DFT results

ωB97M-V/SMD//B3LYP-D4 with no outer waters predicts that [Pb(C2O4)2]²⁻(aq) (distorted pyramidal, with the ion at the apex, singlet, ligand bound by 4 carboxyl O; ligand, in any protonation state: oxalate) has a lowest Wiberg bond order from Pb to the ligand's carboxyl O of 0.26 and a highest Wiberg bond order from Pb to the ligand's carboxyl O of 0.33.